DFT results

gas-phase reaction Ru(C2H5)Cp(CO)2 + cyclo[NHSiH2NHSiH2] → Ru(cyclo[NSiH2NHSiH2])Cp(CO)2 + C2H6, second reactant: a molecular model of a silazane ring of two Si; surface modeled: silicon nitride
functional: ωB97X-D3(BJ)
remark: a structure keeps a stray imaginary mode
activation entropy at 298 K and 1 bar (from separated reactants, singlet path): -169.2 J/(mol K)
zero-point contribution to the activation enthalpy (from separated reactants, singlet path): -13.0 kJ/mol

gas-phase reaction Si(CH3)3(N(CH3)2) + SiH(OSiH3)3 → Si(CH3)3(Si(OSiH3)3) + HN(CH3)2, second reactant: a molecular model of a hydride; surface modeled: silica
functional: ωB97X-D3(BJ)
activation entropy at 298 K and 1 bar (from separated reactants, singlet path): -202.1 J/(mol K)
zero-point contribution to the activation enthalpy (from separated reactants, singlet path): 13.3 kJ/mol

the gas-phase ligand exchange SiCl4 + Al(C2H5)3 → SiCl3CH2CH3 + Al(C2H5)2Cl
functional: ωB97X-D3(BJ)
activation entropy at 298 K and 1 bar (from separated reactants, singlet path): -195.0 J/(mol K)
zero-point contribution to the activation enthalpy (from separated reactants, singlet path): 8.3 kJ/mol

vapor-phase abstraction reaction of SiH₂I₂ with hydrogen atoms producing SiHI₂ and H₂
functional: ωB97X-D3(BJ)
activation entropy at 298 K and 1 bar (from separated reactants, doublet path): -80.1 J/(mol K)
zero-point contribution to the activation enthalpy (from separated reactants, doublet path): -2.9 kJ/mol

gas-phase reaction CH3C(O)OH + cyclo[OSiH2OSiH2OSiH2] → CH3C(O)OSiH2OSiH2OSiH2OH, second reactant: a molecular model of a siloxane ring of three Si; surface modeled: silica
functional: ωB97X-D3(BJ)
activation entropy at 298 K and 1 bar (from separated reactants, singlet path): -175.5 J/(mol K)
zero-point contribution to the activation enthalpy (from separated reactants, singlet path): 1.6 kJ/mol

gas-phase reaction CH3CH2OH + Si(NH2)(OSiH3)3 → NH3 + Si(OSiH3)3(OCH2CH3), second reactant: a molecular model of an amino group on oxide; surface modeled: silicon oxynitride
functional: ωB97X-D3(BJ)
activation entropy at 298 K and 1 bar (from separated reactants, singlet path): -219.8 J/(mol K)
zero-point contribution to the activation enthalpy (from separated reactants, singlet path): 2.0 kJ/mol

bimolecular gas-phase insertion step SiF₂ + WF₆ → W(SiF₃)F₅
functional: ωB97X-D3(BJ) (ωB97X-V for some structures)
activation entropy at 298 K and 1 bar (from separated reactants, singlet path): -144.1 J/(mol K)
zero-point contribution to the activation enthalpy (from separated reactants, singlet path): 3.1 kJ/mol

homogeneous gas reaction MoO₂Cl₂ + H₂O → MoO(OH)₂Cl₂ (addition route)
functional: ωB97X-D3(BJ)
activation entropy at 298 K and 1 bar (from separated reactants, singlet path): -152.1 J/(mol K)
zero-point contribution to the activation enthalpy (from separated reactants, singlet path): -0.4 kJ/mol

gas-phase protolysis Ir(acac)(cod) + HI → Ir(cod)I + Hacac, Hacac: acetylacetone (enol), acac: acetylacetonate, cod: 1,5-cyclooctadiene
functional: ωB97X-D3(BJ)
activation entropy at 298 K and 1 bar (from separated reactants, singlet path): -145.6 J/(mol K)
zero-point contribution to the activation enthalpy (from separated reactants, singlet path): -0.3 kJ/mol

gas-phase reaction HF + Si(OCH3)(OSiH3)3 → CH3OH + SiF(OSiH3)3, second reactant: a molecular model of a methoxy group; surface modeled: silica
functional: ωB97X-D3(BJ)
activation entropy at 298 K and 1 bar (from separated reactants, singlet path): -184.0 J/(mol K)
zero-point contribution to the activation enthalpy (from separated reactants, singlet path): 9.9 kJ/mol

gas-phase abstraction Co(tmeda)Cl2 + H → Co(CH3N(CH2)CH2CH2N(CH3)CH3)Cl2 + H2, tmeda: tetramethylethylenediamine
functional: ωB97X-D3(BJ)
remark: spin-contaminated
activation entropy at 298 K and 1 bar (from separated reactants, triplet path): -115.8 J/(mol K)
zero-point contribution to the activation enthalpy (from separated reactants, triplet path): 8.4 kJ/mol

gas-phase reaction HfCp2Cl2 + SiF(OH)(OSiH3)2 → Hf(OSiF(OSiH3)2)Cp2Cl + HCl, second reactant: a molecular model of a silanol beside a fluoride; surface modeled: silica
functional: ωB97X-D3(BJ)
activation entropy at 298 K and 1 bar (from separated reactants, singlet path): -236.5 J/(mol K)
zero-point contribution to the activation enthalpy (from separated reactants, singlet path): -1.2 kJ/mol

gas-phase oxidative addition of SiH₄ to RhCl(CO) to form RhH(SiH₃)Cl(CO)
functional: ωB97X-D3(BJ)
activation entropy at 298 K and 1 bar (from separated reactants, triplet path): -114.3 J/(mol K)
zero-point contribution to the activation enthalpy (from separated reactants, triplet path): -2.6 kJ/mol

silylation channel of the gas-phase ScCl₃ + Si₂H₆ reaction leading to Sc(SiH₃)Cl₂ + SiH₃Cl
functional: ωB97X-D3(BJ)
activation entropy at 298 K and 1 bar (from separated reactants, singlet path): -159.8 J/(mol K)
zero-point contribution to the activation enthalpy (from separated reactants, singlet path): 4.7 kJ/mol

O-atom transfer Co(CO)₃(g) + N₂O(g) → CoO(CO)₃(g) + N₂(g)
functional: ωB97X-D3(BJ)
activation entropy at 298 K and 1 bar (from separated reactants, quartet path): -111.7 J/(mol K)
zero-point contribution to the activation enthalpy (from separated reactants, quartet path): -7.7 kJ/mol

silylation channel of the gas-phase ZnCl₂ + Si₂H₆ reaction leading to Zn(SiH₃)Cl + SiH₃Cl
functional: ωB97X-D3(BJ)
activation entropy at 298 K and 1 bar (from separated reactants, singlet path): -138.0 J/(mol K)
zero-point contribution to the activation enthalpy (from separated reactants, singlet path): 4.7 kJ/mol

homogeneous gas reaction VOCl₃ + NH₃ → V(NH₂)(OH)Cl₃ (addition route)
functional: ωB97X-D3(BJ)
activation entropy at 298 K and 1 bar (from separated reactants, singlet path): -151.2 J/(mol K)
zero-point contribution to the activation enthalpy (from separated reactants, singlet path): -2.6 kJ/mol

the gas-phase reaction MoOF4 + HOSiH2OSiH2OH → MoO(OSiH2OSiH2OH)F3 + HF, path: proton relay through the neighboring OH; second reactant: a molecular model of a pair of neighbouring silanols; surface modeled: silica
functional: ωB97X-D3(BJ)
activation entropy at 298 K and 1 bar (from separated reactants, singlet path): -213.5 J/(mol K)
zero-point contribution to the activation enthalpy (from separated reactants, singlet path): -2.1 kJ/mol

gas-phase reaction BCl₃ + CH₃CH(CH₃)OH → BCl₂OCH(CH₃)₂ + HCl
functional: ωB97X-D3(BJ)
activation entropy at 298 K and 1 bar (from separated reactants, singlet path): -169.3 J/(mol K)
zero-point contribution to the activation enthalpy (from separated reactants, singlet path): -7.1 kJ/mol

gas-phase protolysis Ir(acac)(CO)2 + HI → IrI(CO)2 + Hacac, Hacac: acetylacetone (enol), acac: acetylacetonate
functional: ωB97X-D3(BJ)
activation entropy at 298 K and 1 bar (from separated reactants, singlet path): -146.4 J/(mol K)
zero-point contribution to the activation enthalpy (from separated reactants, singlet path): 6.0 kJ/mol

silylation channel of the gas-phase NbCl₅ + SiH₄ reaction leading to Nb(SiH₃)Cl₄ + HCl
functional: ωB97X-D3(BJ)
activation entropy at 298 K and 1 bar (from separated reactants, singlet path): -137.5 J/(mol K)
zero-point contribution to the activation enthalpy (from separated reactants, singlet path): -1.0 kJ/mol

gas-phase ligand exchange Cu(Me-amd) + Si2H6 → CuH + CH3NC(CH3)N(CH3)SiH2SiH3, Me-amd: N,N'-dimethylacetamidinate
functional: ωB97X-D3(BJ)
activation entropy at 298 K and 1 bar (from separated reactants, singlet path): -203.1 J/(mol K)
zero-point contribution to the activation enthalpy (from separated reactants, singlet path): 12.2 kJ/mol

bimolecular gas-phase insertion step SiF₂ + SnCl₄ → Sn(SiClF₂)Cl₃
functional: ωB97X-D3(BJ)
activation entropy at 298 K and 1 bar (from separated reactants, singlet path): -154.6 J/(mol K)
zero-point contribution to the activation enthalpy (from separated reactants, singlet path): 3.4 kJ/mol

gas-phase reaction In(CH₃)₃ + HCOOH → In(HCOO)(CH₃)₂ + CH₄
functional: ωB97X-D3(BJ)
activation entropy at 298 K and 1 bar (from separated reactants, singlet path): -177.6 J/(mol K)
zero-point contribution to the activation enthalpy (from separated reactants, singlet path): -4.0 kJ/mol

gas-phase silylation Si(CH3)3(N(CH3)2) + Si2H6 → CH3Si(CH3)2SiH3 + SiH3N(CH3)2
functional: ωB97X-D3(BJ)
activation entropy at 298 K and 1 bar (from separated reactants, singlet path): -205.3 J/(mol K)
zero-point contribution to the activation enthalpy (from separated reactants, singlet path): 14.0 kJ/mol

gas-phase reaction WCl5 + Si(OH)(CH3)(OSiH3)2 → W(OSi(CH3)(OSiH3)2)Cl4 + HCl, second reactant: a molecular model of a silanol beside a methyl; surface modeled: a low-k organosilicate
functional: ωB97X-D3(BJ)
activation entropy at 298 K and 1 bar (from separated reactants, doublet path): -214.4 J/(mol K)
zero-point contribution to the activation enthalpy (from separated reactants, doublet path): -6.6 kJ/mol

gas-phase reaction MoOF4 + C6H5OH → Mo(OC6H5)(OH)F4, second reactant: a molecular model of a phenolic hydroxyl; surface modeled: an oxidised carbon mask, or a resist
functional: ωB97X-D3(BJ) (ωB97X-V for some structures)
activation entropy at 298 K and 1 bar (from separated reactants, singlet path): -170.1 J/(mol K)
zero-point contribution to the activation enthalpy (from separated reactants, singlet path): -7.9 kJ/mol

gas-phase protolysis Ir(C2H4)2Cp + N2H4 → Ir(NH2NH)(C2H4)2 + CpH
functional: ωB97X-D3(BJ)
activation entropy at 298 K and 1 bar (from separated reactants, singlet path): -182.4 J/(mol K)
zero-point contribution to the activation enthalpy (from separated reactants, singlet path): -3.9 kJ/mol

gas-phase oxidative addition Pt(CH3)2(cod) + HCl → PtH(CH3)2(cod)Cl, cod: 1,5-cyclooctadiene
functional: ωB97X-D3(BJ)
activation entropy at 298 K and 1 bar (from separated reactants, singlet path): -133.1 J/(mol K)
zero-point contribution to the activation enthalpy (from separated reactants, singlet path): 1.2 kJ/mol

the gas-phase silylation Pt(MeCp)(CH3)3 + Si2H6 → Pt(MeCp)(SiH3)(CH3)2 + SiH3CH3
functional: ωB97X-D3(BJ)
activation entropy at 298 K and 1 bar (from separated reactants, singlet path): -218.7 J/(mol K)
zero-point contribution to the activation enthalpy (from separated reactants, singlet path): 12.5 kJ/mol

homogeneous gas reaction MoO₂I₂ + N₂H₄ → MoO(NH₂NH)(OH)I₂ (addition route)
functional: ωB97X-D3(BJ)
activation entropy at 298 K and 1 bar (from separated reactants, singlet path): -181.6 J/(mol K)
zero-point contribution to the activation enthalpy (from separated reactants, singlet path): -4.2 kJ/mol

gas-phase reaction Al(CH3CH(CH3)O)(CH3)2 + Si(CH3)(OSiH3)3 → Al(CH3)3 + Si(OSiH3)3(OCH(CH3)2), second reactant: a molecular model of a methyl; surface modeled: a low-k organosilicate
functional: ωB97X-D3(BJ)
remark: another of the model's groups binds in the highest saddle, which may lie too low
activation entropy at 298 K and 1 bar (from separated reactants, singlet path): -250.5 J/(mol K)
zero-point contribution to the activation enthalpy (from separated reactants, singlet path): 9.5 kJ/mol